Relaxed structures from a DFT study of atomic H adsorbed on Al/Ni-terminated NiAl(110) precovered with 2.4 acac per nm²

They can include metastable forms and reference structures, such as a clean host or a free molecule. Learned potentials proposed many of the starting structures, and made any amorphous part.

A slab (Al56C20H29Ni56O8), relaxed in rev-vdW-DF2 with the first 56 atoms held:
169
Lattice="14.112 0 0 -4.704 11.6418 0 0 0 25" pbc="T T F"
Ni 0 0 6
Ni 7.056 0 6
Al 4.704 0.832 6
Al 11.76 0.832 6
Ni 2.352 1.663 6
Ni 9.408 1.663 6
Al 0 2.495 6
Al 7.056 2.495 6
Ni 4.704 3.326 6
Ni 11.76 3.326 6
Al 2.352 4.158 6
Al 9.408 4.158 6
Ni 0 4.989 6
Ni 7.056 4.989 6
Al -2.352 5.821 6
Al 4.704 5.821 6
Ni 2.352 6.652 6
Ni 9.408 6.652 6
Al 0 7.484 6
Al 7.056 7.484 6
Ni -2.352 8.316 6
Ni 4.704 8.316 6
Al 2.352 9.147 6
Al 9.408 9.147 6
Ni 0 9.979 6
Ni 7.056 9.979 6
Al -2.352 10.81 6
Al 4.704 10.81 6
Ni 3.528 0 8.037
Ni 10.584 0 8.037
Al 1.176 0.832 8.037
Al 8.232 0.832 8.037
Ni 5.88 1.663 8.037
Ni 12.936 1.663 8.037
Al 3.528 2.495 8.037
Al 10.584 2.495 8.037
Ni 1.176 3.326 8.037
Ni 8.232 3.326 8.037
Al -1.176 4.158 8.037
Al 5.88 4.158 8.037
Ni 3.528 4.989 8.037
Ni 10.584 4.989 8.037
Al 1.176 5.821 8.037
Al 8.232 5.821 8.037
Ni -1.176 6.652 8.037
Ni 5.88 6.652 8.037
Al 3.528 7.484 8.037
Al 10.584 7.484 8.037
Ni 1.176 8.316 8.037
Ni 8.232 8.316 8.037
Al -1.176 9.147 8.037
Al 5.88 9.147 8.037
Ni -3.528 9.979 8.037
Ni 3.528 9.979 8.037
Al 1.176 10.81 8.037
Al 8.232 10.81 8.037
Al 11.774 0.836 10.027
Al 7.065 2.5 10.026
Ni 4.684 3.317 10.027
Ni 11.763 3.322 10.015
Al 2.343 4.156 10.038
Al 9.417 4.16 10.043
Ni -0.005 4.998 10.008
Ni 7.08 4.999 10.036
Al 4.703 5.807 10.032
Al 7.051 7.488 10.045
Al 2.339 9.139 9.991
Al 9.409 9.153 10.035
Ni 7.04 9.984 10.032
Al -2.352 10.796 10.02
Ni 0.021 0.017 10.062
Al 4.696 0.832 10.056
Ni 2.341 1.656 10.14
Ni 9.404 1.651 10.06
Al -0.002 2.498 10.056
Al -2.349 5.819 10.065
Ni 2.371 6.675 10.089
Ni 9.412 6.652 10.147
Al 0.001 7.486 10.054
Ni -2.371 8.294 10.063
Ni 4.683 8.306 10.143
Ni 0.026 9.986 10.059
Al 4.701 10.805 10.094
Ni 2.345 11.636 10.133
Ni 10.649 0.038 11.935
Ni 5.903 1.687 11.9
Ni 1.175 3.325 11.936
Ni 8.241 3.329 11.923
Ni 3.528 4.954 11.921
Ni 10.579 4.975 11.948
Ni 5.879 6.623 11.907
Ni 8.237 8.318 11.909
Ni 3.423 9.902 11.914
Ni -3.514 9.984 11.924
Ni -1.227 11.619 11.912
Ni 12.93 1.663 11.952
Ni -1.156 6.648 11.963
Ni 1.209 8.341 11.958
Al 5.884 4.149 12.146
Al -1.173 9.141 12.146
Al 8.246 10.79 12.15
Al 10.601 2.514 12.17
Al -1.171 4.157 12.181
Al 1.168 5.798 12.155
Al 8.273 0.82 12.344
Al 5.895 9.154 12.344
Al 1.156 0.81 12.436
Al 3.565 2.478 12.39
Al 8.22 5.801 12.416
Al 3.557 7.385 12.439
Al 10.614 7.487 12.397
Al 1.105 10.872 12.425
H 2.264 9.242 12.907
O 8.132 0.765 14.186
O 3.431 2.426 14.237
O 10.486 7.493 14.233
O 5.683 9.097 14.183
O 1.084 0.859 14.294
O 8.134 5.896 14.263
O 3.465 7.365 14.298
O 0.99 10.942 14.276
H 8.358 3.357 14.938
H 5.946 11.587 14.995
H 12.799 1.604 15.147
H 3.664 4.97 15.075
H 1.012 8.057 15.141
H -3.421 10.03 15.078
C 7.608 1.393 15.182
C 2.878 3.015 15.237
H 5.743 6.474 15.218
C 9.911 8.07 15.227
C 5.116 9.656 15.192
C 5.507 0.029 15.314
C 0.793 1.634 15.28
C 7.852 6.644 15.27
C 3.119 8.152 15.263
H -1.31 11.54 15.389
C 8.382 2.562 15.709
C 8.663 7.689 15.737
C 3.885 9.232 15.718
C 6.38 1.041 15.754
H 9.441 2.293 15.838
C 1.624 2.659 15.754
C 3.646 4.155 15.826
C -3.456 9.22 15.831
C 5.843 10.82 15.786
C -0.542 1.392 15.914
C 1.794 7.847 15.896
H 4.692 3.851 15.98
C 6.555 6.336 15.954
H -2.414 8.922 16.021
H 1.724 6.772 16.125
H 6.865 10.509 16.056
C -0.459 11.386 16.074
H 13.469 0.327 16.17
H 6.542 5.277 16.253
H -0.473 10.326 16.372
H 6.071 1.598 16.638
H 7.975 2.955 16.65
H 1.265 3.226 16.613
H 8.301 8.235 16.609
H 3.489 9.798 16.561
H 5.334 11.246 16.66
H -0.72 2.013 16.8
H 3.215 4.53 16.764
H 6.369 6.972 16.83
H 1.604 8.441 16.798
H 10.196 9.594 16.755
H 4.126 0.378 16.962

A slab (Al56C20H29Ni56O8), relaxed in rev-vdW-DF2 with the first 56 atoms held:
169
Lattice="14.112 0 0 -4.704 11.6418 0 0 0 25" pbc="T T F"
Ni 0 0 6
Ni 7.056 0 6
Al 4.704 0.832 6
Al 11.76 0.832 6
Ni 2.352 1.663 6
Ni 9.408 1.663 6
Al 0 2.495 6
Al 7.056 2.495 6
Ni 4.704 3.326 6
Ni 11.76 3.326 6
Al 2.352 4.158 6
Al 9.408 4.158 6
Ni 0 4.989 6
Ni 7.056 4.989 6
Al -2.352 5.821 6
Al 4.704 5.821 6
Ni 2.352 6.652 6
Ni 9.408 6.652 6
Al 0 7.484 6
Al 7.056 7.484 6
Ni -2.352 8.316 6
Ni 4.704 8.316 6
Al 2.352 9.147 6
Al 9.408 9.147 6
Ni 0 9.979 6
Ni 7.056 9.979 6
Al -2.352 10.81 6
Al 4.704 10.81 6
Ni 3.528 0 8.037
Ni 10.584 0 8.037
Al 1.176 0.832 8.037
Al 8.232 0.832 8.037
Ni 5.88 1.663 8.037
Ni 12.936 1.663 8.037
Al 3.528 2.495 8.037
Al 10.584 2.495 8.037
Ni 1.176 3.326 8.037
Ni 8.232 3.326 8.037
Al -1.176 4.158 8.037
Al 5.88 4.158 8.037
Ni 3.528 4.989 8.037
Ni 10.584 4.989 8.037
Al 1.176 5.821 8.037
Al 8.232 5.821 8.037
Ni -1.176 6.652 8.037
Ni 5.88 6.652 8.037
Al 3.528 7.484 8.037
Al 10.584 7.484 8.037
Ni 1.176 8.316 8.037
Ni 8.232 8.316 8.037
Al -1.176 9.147 8.037
Al 5.88 9.147 8.037
Ni -3.528 9.979 8.037
Ni 3.528 9.979 8.037
Al 1.176 10.81 8.037
Al 8.232 10.81 8.037
Ni 0.001 0.012 9.98
Al 4.694 0.814 10.001
Ni 2.36 1.673 10.043
Al -0.01 2.493 10.034
Al 7.047 2.502 10.024
Al 2.347 4.144 10.029
Al 9.408 4.154 10.025
Ni 7.044 4.972 10.027
Al 4.702 5.802 10.019
Ni 2.352 6.653 10.018
Ni 9.44 6.666 10.019
Al 0.02 7.482 9.99
Ni 4.729 8.295 10.028
Al 9.427 9.157 10.017
Al -2.34 10.815 10.044
Ni 7.049 0.004 10.071
Al 11.731 0.805 10.113
Ni 9.422 1.646 10.136
Ni 4.678 3.336 10.071
Ni -0.008 4.983 10.076
Al -2.33 5.826 10.073
Al 7.076 7.464 10.05
Al 2.375 9.151 10.088
Ni 0.013 9.942 10.131
Al 4.696 10.809 10.104
Ni 11.749 3.31 10.15
Ni -2.308 8.323 10.175
Ni 7.002 9.951 10.157
Ni 3.559 0.045 11.929
Ni 5.749 1.75 11.853
Ni 12.981 1.684 11.944
Ni 1.181 3.296 11.927
Ni 8.195 3.363 11.92
Ni 3.554 4.913 11.921
Ni 10.566 4.991 11.904
Ni 5.894 6.52 11.912
Ni -1.061 6.709 11.936
Ni 8.336 8.307 11.901
Ni -3.517 9.986 11.92
Ni 1.138 8.25 11.964
Ni 3.745 9.693 12.029
Al 1.264 5.74 12.134
Al 8.25 5.826 12.148
Al 8.288 10.831 12.094
Al 1.175 0.806 12.17
Al 8.103 0.955 12.168
Al 3.566 7.343 12.152
Al 1.216 10.858 12.215
Ni 5.801 11.633 12.156
Al 10.565 2.514 12.377
Al -1.156 4.169 12.383
Al 10.624 7.445 12.391
Al 5.995 8.9 12.379
Al -1.165 9.229 12.42
Al 3.481 2.467 12.518
Al 5.908 4.127 12.521
H 0.204 7.225 12.953
O 2.563 11.473 13.471
C 3.611 10.49 13.815
O 6.275 9.364 14.139
C 4.855 11.29 14.062
O 10.644 2.712 14.221
O -1.123 4.368 14.223
O 10.775 7.619 14.226
O -1.074 9.3 14.267
C 6.092 10.674 14.346
O 3.382 2.495 14.367
O 5.699 4.15 14.364
H 9.41 0.614 14.565
H 2.208 9.15 14.785
H 8.195 3.514 14.929
H 5.754 6.751 14.982
C 3.154 9.668 15.005
H 8.135 11.035 14.961
H 8.288 8.316 15.066
H 11.734 0.782 15.218
C 10.297 3.502 15.183
C 10.404 8.338 15.226
C 7.111 11.329 15.239
H 3.795 0.131 15.279
H 0.938 3.135 15.264
C 3.049 3.265 15.341
C 5.049 4.778 15.281
C -1.709 4.872 15.251
H -0.877 6.819 15.274
H 3.915 8.912 15.254
C -1.673 9.799 15.293
C 8.922 3.299 15.738
C 11.126 4.503 15.704
C 3.8 4.369 15.774
C 5.697 6.019 15.812
C 9.061 8.02 15.804
C -2.926 9.374 15.761
H 8.968 6.931 15.936
H 3.009 10.326 15.886
H 8.769 2.244 16.015
C 1.742 2.935 15.999
C -0.944 5.952 15.956
C -0.942 10.914 15.976
H 0.088 5.617 16.143
H 6.736 5.805 16.103
H 1.699 1.857 16.22
H 0.103 10.62 16.155
H 6.935 10.971 16.271
H 8.711 3.94 16.603
H 3.385 4.952 16.596
H 10.745 5.048 16.568
H -3.32 9.883 16.641
H 5.153 6.464 16.655
H 8.867 8.539 16.752
H 1.56 3.514 16.913
H -1.414 6.267 16.896
H -1.413 11.222 16.918

A slab (Al56C20H29Ni56O8), relaxed in rev-vdW-DF2 with the first 56 atoms held:
169
Lattice="14.112 0 0 -4.704 11.6418 0 0 0 25" pbc="T T F"
Ni 0 0 6
Ni 7.056 0 6
Al 4.704 0.832 6
Al 11.76 0.832 6
Ni 2.352 1.663 6
Ni 9.408 1.663 6
Al 0 2.495 6
Al 7.056 2.495 6
Ni 4.704 3.326 6
Ni 11.76 3.326 6
Al 2.352 4.158 6
Al 9.408 4.158 6
Ni 0 4.989 6
Ni 7.056 4.989 6
Al -2.352 5.821 6
Al 4.704 5.821 6
Ni 2.352 6.652 6
Ni 9.408 6.652 6
Al 0 7.484 6
Al 7.056 7.484 6
Ni -2.352 8.316 6
Ni 4.704 8.316 6
Al 2.352 9.147 6
Al 9.408 9.147 6
Ni 0 9.979 6
Ni 7.056 9.979 6
Al -2.352 10.81 6
Al 4.704 10.81 6
Ni 3.528 0 8.037
Ni 10.584 0 8.037
Al 1.176 0.832 8.037
Al 8.232 0.832 8.037
Ni 5.88 1.663 8.037
Ni 12.936 1.663 8.037
Al 3.528 2.495 8.037
Al 10.584 2.495 8.037
Ni 1.176 3.326 8.037
Ni 8.232 3.326 8.037
Al -1.176 4.158 8.037
Al 5.88 4.158 8.037
Ni 3.528 4.989 8.037
Ni 10.584 4.989 8.037
Al 1.176 5.821 8.037
Al 8.232 5.821 8.037
Ni -1.176 6.652 8.037
Ni 5.88 6.652 8.037
Al 3.528 7.484 8.037
Al 10.584 7.484 8.037
Ni 1.176 8.316 8.037
Ni 8.232 8.316 8.037
Al -1.176 9.147 8.037
Al 5.88 9.147 8.037
Ni -3.528 9.979 8.037
Ni 3.528 9.979 8.037
Al 1.176 10.81 8.037
Al 8.232 10.81 8.037
Al 11.758 0.828 10.028
Al -0.007 2.489 10.045
Al 7.056 2.503 10.027
Ni 4.692 3.332 10.029
Ni 11.777 3.332 10.03
Al 9.411 4.147 10.032
Al 4.725 5.83 10.045
Al 11.757 5.823 10.044
Al 0.004 7.495 10.032
Al 7.052 7.48 10.014
Ni -2.377 8.313 10.034
Ni 4.715 8.312 10.029
Al 2.356 9.147 10.036
Ni 0.018 9.991 10.036
Ni 7.048 9.971 10.027
Al -2.354 10.803 10.027
Ni 0.015 0.006 10.058
Al 4.703 0.836 10.054
Ni 9.394 1.643 10.066
Ni 2.347 1.658 10.116
Al 2.363 4.161 10.06
Ni 0.003 4.998 10.107
Ni 7.083 5.018 10.086
Ni 2.343 6.643 10.062
Al 9.395 9.136 10.069
Al 4.696 10.819 10.06
Ni 9.389 6.649 10.174
Ni 2.351 11.64 10.151
Ni 12.92 1.648 11.926
Ni 5.896 1.676 11.912
Ni 1.16 3.312 11.904
Ni 8.24 3.298 11.922
Ni 3.57 5.014 11.931
Ni 10.596 4.962 11.911
Ni -1.156 6.656 11.901
Ni 1.182 8.328 11.924
Ni -3.51 9.991 11.929
Ni 3.495 9.968 11.947
Ni -1.201 11.629 11.912
Ni 10.617 0.021 11.954
Ni 5.917 6.685 11.99
Ni 8.147 8.277 11.961
Al 5.892 4.148 12.149
Al -1.172 9.139 12.145
Al 5.821 9.222 12.146
Al 10.594 2.5 12.155
Al 3.537 7.499 12.16
Al 8.233 10.788 12.15
Al 1.158 0.814 12.419
Al 8.262 0.823 12.407
Al 3.559 2.502 12.373
Al -1.177 4.136 12.406
Al 8.272 5.728 12.43
Al 1.212 5.819 12.372
Al 10.616 7.484 12.354
Al 1.142 10.803 12.419
H 6.859 7.751 12.928
O 8.163 0.826 14.245
O 3.365 2.462 14.213
O 1.18 5.879 14.219
O 10.493 7.47 14.201
O 1.051 0.849 14.273
O -1.173 4.278 14.254
O 8.233 5.783 14.288
O 1.078 10.912 14.265
H 3.644 4.966 15.02
H -3.474 10.012 15.034
H 8.432 3.34 15.136
H 1.34 8.427 15.078
C 7.601 1.398 15.249
H 12.754 1.55 15.158
C 2.8 3.041 15.213
H 10.547 4.873 15.189
C 0.608 6.446 15.223
H 5.811 6.379 15.182
C 9.932 8.03 15.211
H -1.307 11.513 15.203
C 5.508 0.02 15.273
C 0.749 1.61 15.267
C -1.456 5.02 15.263
C 7.916 6.549 15.276
C 1.559 2.653 15.739
C -0.635 6.054 15.741
C 8.7 7.612 15.741
C 6.341 1.042 15.751
C 3.551 4.192 15.806
C 1.345 7.606 15.821
C -3.46 9.203 15.792
C 13.536 1.329 15.909
C 8.376 2.517 15.874
C 11.349 4.726 15.935
C 6.608 6.234 15.936
H -2.402 8.944 15.947
C -0.503 11.378 15.949
H 2.402 7.342 15.979
H 13.45 0.257 16.142
H 9.409 2.187 16.059
H 4.573 3.869 16.055
H 11.319 3.667 16.233
H 6.584 5.17 16.215
H -0.528 10.323 16.264
H 5.99 1.588 16.627
H 1.186 3.221 16.591
H -0.996 6.599 16.614
H 8.324 8.16 16.605
H 3.06 4.617 16.691
H 10.207 9.566 16.728
H 4.014 0.386 16.813
H -0.749 1.927 16.813
H 7.926 2.885 16.806
H 11.161 5.364 16.808
H 6.406 6.86 16.814
H 0.9 7.959 16.76

A slab (Al56C20H29Ni56O8), relaxed in rev-vdW-DF2 with the first 56 atoms held:
169
Lattice="14.112 0 0 -4.704 11.6418 0 0 0 25" pbc="T T F"
Ni 0 0 6
Ni 7.056 0 6
Al 4.704 0.832 6
Al 11.76 0.832 6
Ni 2.352 1.663 6
Ni 9.408 1.663 6
Al 0 2.495 6
Al 7.056 2.495 6
Ni 4.704 3.326 6
Ni 11.76 3.326 6
Al 2.352 4.158 6
Al 9.408 4.158 6
Ni 0 4.989 6
Ni 7.056 4.989 6
Al -2.352 5.821 6
Al 4.704 5.821 6
Ni 2.352 6.652 6
Ni 9.408 6.652 6
Al 0 7.484 6
Al 7.056 7.484 6
Ni -2.352 8.316 6
Ni 4.704 8.316 6
Al 2.352 9.147 6
Al 9.408 9.147 6
Ni 0 9.979 6
Ni 7.056 9.979 6
Al -2.352 10.81 6
Al 4.704 10.81 6
Ni 3.528 0 8.037
Ni 10.584 0 8.037
Al 1.176 0.832 8.037
Al 8.232 0.832 8.037
Ni 5.88 1.663 8.037
Ni 12.936 1.663 8.037
Al 3.528 2.495 8.037
Al 10.584 2.495 8.037
Ni 1.176 3.326 8.037
Ni 8.232 3.326 8.037
Al -1.176 4.158 8.037
Al 5.88 4.158 8.037
Ni 3.528 4.989 8.037
Ni 10.584 4.989 8.037
Al 1.176 5.821 8.037
Al 8.232 5.821 8.037
Ni -1.176 6.652 8.037
Ni 5.88 6.652 8.037
Al 3.528 7.484 8.037
Al 10.584 7.484 8.037
Ni 1.176 8.316 8.037
Ni 8.232 8.316 8.037
Al -1.176 9.147 8.037
Al 5.88 9.147 8.037
Ni -3.528 9.979 8.037
Ni 3.528 9.979 8.037
Al 1.176 10.81 8.037
Al 8.232 10.81 8.037
Al 4.695 0.835 10.039
Al 11.762 0.834 10.047
Ni 2.327 1.642 10.049
Ni 9.398 1.644 10.045
Al -0.002 2.496 10.045
Al 7.063 2.496 10.044
Ni 4.717 3.334 10.019
Ni 11.761 3.331 10.002
Al 2.348 4.149 10.022
Al 9.42 4.156 10.045
Al -2.352 5.818 10.043
Al 7.059 7.5 10.024
Ni -2.352 8.303 10.005
Ni 4.675 8.307 10.041
Al 2.352 9.146 10
Al 9.415 9.148 10.046
Ni 7.079 9.997 10.05
Al -2.356 10.795 10.037
Ni 0.016 5.005 10.071
Ni 7.07 4.998 10.125
Al 4.707 5.816 10.06
Ni 9.392 6.637 10.073
Al 0.001 7.486 10.07
Ni 0.027 9.998 10.064
Al 4.7 10.801 10.057
Ni 0.001 0.001 10.159
Ni 2.35 6.66 10.16
Ni 2.347 11.631 10.157
Ni 5.88 1.679 11.906
Ni 12.941 1.664 11.932
Ni 1.189 3.327 11.927
Ni 8.251 3.328 11.92
Ni 3.501 4.942 11.909
Ni 5.933 6.662 11.905
Ni 8.238 8.313 11.926
Ni 1.22 8.371 11.935
Ni 3.492 9.919 11.941
Ni -3.521 9.976 11.944
Ni -1.207 11.631 11.921
Ni 5.883 11.641 11.933
Ni 10.596 4.985 11.953
Ni -1.202 6.633 11.955
Al 5.879 9.143 12.144
Al 3.537 2.478 12.15
Al 10.604 2.498 12.162
Al -1.183 4.129 12.161
Al 10.599 7.501 12.163
Al -1.185 9.127 12.153
Al 1.195 0.838 12.429
Al 8.258 0.834 12.389
Al 5.865 4.142 12.384
Al 1.164 5.805 12.39
Al 8.272 5.818 12.416
Al 3.611 7.413 12.405
Al 8.221 10.78 12.416
Al 1.115 10.855 12.416
H 2.296 9.226 12.881
O 8.147 0.83 14.241
O 5.908 4.298 14.223
O 1.083 5.843 14.246
O 1.132 0.898 14.282
O 8.24 5.896 14.26
O 3.476 7.342 14.255
O 1.075 10.93 14.262
O 8.222 10.885 14.267
H 8.4 3.366 15.028
H 3.728 9.893 15.039
H 1.275 3.428 15.127
H -1.309 6.674 15.096
H 5.769 11.576 15.071
H 3.383 0.011 15.215
C 12.579 0.012 15.238
C 7.579 1.429 15.232
H 3.499 4.8 15.165
C 0.793 6.602 15.243
C 2.898 7.958 15.227
H 8.401 8.417 15.167
C 5.501 0.027 15.275
C 0.51 1.462 15.257
C 5.604 4.996 15.257
C 7.654 6.437 15.27
C 13.359 1.071 15.723
C 1.635 7.614 15.73
C 6.333 1.052 15.755
C 8.33 2.588 15.812
C 6.413 6.022 15.774
C 3.656 9.107 15.815
C 6.535 11.369 15.843
C 1.216 2.624 15.886
C 4.301 4.65 15.91
C -0.556 6.38 15.854
C 8.382 7.587 15.899
C -0.521 11.388 15.932
H 9.363 2.288 16.045
H -0.715 5.307 16.042
H 4.686 8.786 16.036
H 2.252 2.343 16.125
H 9.432 7.31 16.08
H -0.62 10.307 16.116
H 6.458 10.299 16.082
H 4.301 3.579 16.168
H 5.981 1.603 16.627
H 12.954 1.63 16.567
H 1.272 8.19 16.581
H 11.034 0.328 16.739
H 7.847 3.011 16.701
H 6.044 6.535 16.662
H 3.183 9.525 16.712
H 0.712 3 16.785
H 4.092 5.252 16.804
H -0.713 6.956 16.774
H 7.917 7.93 16.832
H 4.041 0.302 16.868

A slab (Al56C20H28Ni56O8), relaxed in rev-vdW-DF2 with the first 56 atoms held:
168
Lattice="14.112 0 0 -4.704 11.6418 0 0 0 25" pbc="T T F"
Ni 0 0 6
Ni 7.056 0 6
Al 4.704 0.832 6
Al 11.76 0.832 6
Ni 2.352 1.663 6
Ni 9.408 1.663 6
Al 0 2.495 6
Al 7.056 2.495 6
Ni 4.704 3.326 6
Ni 11.76 3.326 6
Al 2.352 4.158 6
Al 9.408 4.158 6
Ni 0 4.989 6
Ni 7.056 4.989 6
Al -2.352 5.821 6
Al 4.704 5.821 6
Ni 2.352 6.652 6
Ni 9.408 6.652 6
Al 0 7.484 6
Al 7.056 7.484 6
Ni -2.352 8.316 6
Ni 4.704 8.316 6
Al 2.352 9.147 6
Al 9.408 9.147 6
Ni 0 9.979 6
Ni 7.056 9.979 6
Al -2.352 10.81 6
Al 4.704 10.81 6
Ni 3.528 0 8.037
Ni 10.584 0 8.037
Al 1.176 0.832 8.037
Al 8.232 0.832 8.037
Ni 5.88 1.663 8.037
Ni 12.936 1.663 8.037
Al 3.528 2.495 8.037
Al 10.584 2.495 8.037
Ni 1.176 3.326 8.037
Ni 8.232 3.326 8.037
Al -1.176 4.158 8.037
Al 5.88 4.158 8.037
Ni 3.528 4.989 8.037
Ni 10.584 4.989 8.037
Al 1.176 5.821 8.037
Al 8.232 5.821 8.037
Ni -1.176 6.652 8.037
Ni 5.88 6.652 8.037
Al 3.528 7.484 8.037
Al 10.584 7.484 8.037
Ni 1.176 8.316 8.037
Ni 8.232 8.316 8.037
Al -1.176 9.147 8.037
Al 5.88 9.147 8.037
Ni -3.528 9.979 8.037
Ni 3.528 9.979 8.037
Al 1.176 10.81 8.037
Al 8.232 10.81 8.037
Ni 0.004 0.016 9.981
Al 4.688 0.816 10.007
Ni 2.36 1.673 10.045
Al -0.008 2.494 10.039
Al 7.045 2.505 10.024
Al 2.337 4.156 10.034
Al 9.408 4.157 10.028
Ni 7.04 4.974 10.028
Al -2.339 5.821 10.048
Al 4.696 5.799 10.024
Ni 2.357 6.655 10.002
Ni 9.438 6.67 10.02
Al 0.018 7.479 10.029
Ni 4.727 8.295 10.029
Al 9.424 9.163 10.021
Al -2.341 10.813 10.041
Ni 7.045 0.005 10.073
Al 11.731 0.805 10.113
Ni 9.423 1.649 10.138
Ni 4.671 3.333 10.072
Ni -0.012 4.973 10.052
Al 7.074 7.465 10.051
Ni -2.323 8.325 10.141
Al 2.377 9.154 10.073
Ni 0.011 9.955 10.098
Al 4.697 10.812 10.101
Ni 11.752 3.31 10.151
Ni 7.002 9.952 10.16
Ni 3.552 0.01 11.933
Ni 5.749 1.748 11.851
Ni 12.978 1.686 11.946
Ni 1.178 3.314 11.929
Ni 8.196 3.368 11.92
Ni 3.523 4.92 11.923
Ni 10.583 5.005 11.901
Ni 5.885 6.525 11.912
Ni -1.13 6.666 11.918
Ni 1.17 8.29 11.94
Ni 8.335 8.308 11.903
Ni -3.493 9.976 11.923
Ni 3.736 9.7 12.02
Al 8.247 5.827 12.147
Al 8.299 10.829 12.095
Al 1.174 0.807 12.167
Al 8.103 0.956 12.166
Al 1.206 5.807 12.171
Al 3.546 7.346 12.156
Al 1.214 10.853 12.222
Ni 5.799 11.629 12.152
Al 10.565 2.52 12.381
Al -1.151 4.178 12.411
Al 10.619 7.448 12.412
Al 5.99 8.903 12.374
Al 3.476 2.458 12.499
Al 5.894 4.13 12.506
Al -1.123 9.158 12.451
O 2.562 11.482 13.473
C 3.605 10.493 13.812
O 6.267 9.358 14.136
C 4.853 11.286 14.06
O 10.582 2.686 14.229
O 10.715 7.606 14.249
O 3.364 2.475 14.348
O 5.671 4.144 14.347
O -1.169 4.28 14.259
O -1.108 9.265 14.299
C 6.087 10.667 14.346
H 9.411 0.614 14.558
H 2.197 9.153 14.775
H 8.133 3.485 14.931
H 5.724 6.74 14.966
C 3.145 9.667 14.998
H 8.13 11.023 14.963
H 8.238 8.303 15.107
H 11.733 0.774 15.215
H 0.914 3.121 15.248
C 10.235 3.481 15.185
H -0.881 6.756 15.194
H 3.903 8.908 15.243
C 7.107 11.322 15.238
H 3.762 0.107 15.282
C 3.025 3.243 15.323
C -1.765 4.836 15.255
C 5.016 4.768 15.264
C 10.355 8.327 15.251
C -1.712 9.777 15.313
C 8.86 3.277 15.74
C 11.06 4.49 15.699
C 3.77 4.35 15.756
C 5.657 6.011 15.798
C 9.016 8.011 15.84
C -2.97 9.363 15.78
C -1.003 5.937 15.928
H 3.003 10.322 15.881
H 8.712 2.222 16.023
C 1.718 2.908 15.978
H 8.926 6.923 15.977
C -0.984 10.899 15.99
H 6.693 5.797 16.102
H 1.671 1.828 16.186
H 0.009 5.589 16.182
H 0.059 10.604 16.181
H 6.929 10.966 16.271
H 10.671 5.055 16.546
H 8.647 3.921 16.603
H 3.35 4.931 16.577
H 5.104 6.458 16.634
H -3.362 9.879 16.657
H -1.506 6.322 16.824
H 8.828 8.532 16.787
H 1.539 3.477 16.898
H -1.462 11.221 16.923
